First-principles data

Crystal, Symmetry, Case, Theory, Surface energy σ [J m-2]
BSi2As(110) slab, I-42d, 5.4 Å film, GGA-PBEsol, 1.6
YIrSn(001) slab, Pnma, 11.9 Å film, SevenNet-l3i5 (machine-learned potential), 0.9